* Nb$_{3}$Fe$_{8}$Zn (P3m1, No. 156): r2SCAN resistivity × mean free path (ρλ) 30.5 10⁻¹⁶ Ω m², ρλ along the best axis 29.1 10⁻¹⁶ Ω m², ρ$_{0λ}$ along the worst transport axis 33.8 10⁻¹⁶ Ω m², transport spin polarisation P$_{t}$ (negative for minority spin) 0.00 %
* Ni$_{18}$AlO$_{38}$ (P-3, No. 147): r2SCAN resistivity × mean free path (ρλ) 91.9 10⁻¹⁶ Ω m², ρλ along the best axis 86.5 10⁻¹⁶ Ω m², ρ$_{0λ}$ along the worst transport axis 104.9 10⁻¹⁶ Ω m², transport spin polarisation P$_{t}$ (negative for minority spin) 0.00 %
* Ta$_{3}$W (P4/mmm, No. 123): r2SCAN resistivity × mean free path (ρλ) 6.5 10⁻¹⁶ Ω m², ρλ along the best axis 5.0 10⁻¹⁶ Ω m², ρ$_{0λ}$ along the worst transport axis 16.0 10⁻¹⁶ Ω m², transport spin polarisation P$_{t}$ (negative for minority spin) 0.00 %